First-principles data

With DFT-r2SCAN, we obtain for tetragonal Rh₂UO₆ in P4₂/mnm a formation energy of -1.99 eV per atom.

Calculations on hexagonal KSrSb in P6₃/mmc with optB86b-vdW yield a formation energy of -0.86 eV per atom.

With DFT-r2SCAN, we obtain for BaAlO(BO3) in P212121 a formation energy of -3.09 eV per atom.

With DFT-r2SCAN, we obtain for rhombohedral FeCo₇Cu in R3 a formation energy of 0.01 eV per atom.

With DFT-r2SCAN, we obtain for Heusler Fe₂VGa (treated as non-magnetic) a formation energy of -0.13 eV per atom.

With DFT-PBE, we obtain for rhombohedral Be₃Ti₅Ta₂N₉ in R3m a formation energy of -1.40 eV per atom.

With DFT-r2SCAN, we obtain for orthorhombic Ba₂CoFeO₅ in Pma2 a formation energy of -2.14 eV per atom.

Calculations on RbCaSb in P4/nmm with r2SCANh yield a formation energy of -1.03 eV per atom.

Calculations on rhombohedral Co₄Ni in R3̄m with DFT-r2SCAN yield a formation energy of 0.02 eV per atom.

With r2SCAN+U, we obtain for AgPdVO4 in Fdd2 a formation energy of -1.36 eV per atom.

With DFT-r2SCAN, we obtain for rhombohedral YPt₅Bi in R3̄m a formation energy of -0.59 eV per atom.

Calculations on orthorhombic Cd₂ClF₃ in Cmcm with DFT-HSE06 yield a formation energy of -2.02 eV per atom.

Calculations on monoclinic MgTi₃O₅ in Cm with DFT-r2SCAN yield a formation energy of -2.99 eV per atom.

With DFT-r2SCAN, we obtain for monoclinic Sr₂PO₃F₃ in Cc a formation energy of -3.47 eV per atom.

Calculations on SnF2 in Fm-3m with r2SCANh yield a formation energy of -2.25 eV per atom. In the lab, SnF2 (C2/c) shows a formation enthalpy of -648.5 kJ/mol (298.15 K).

Calculations on hexagonal Li₅Tc₃O₁₃ in P6₃ with DFT-r2SCAN yield a formation energy of -1.77 eV per atom.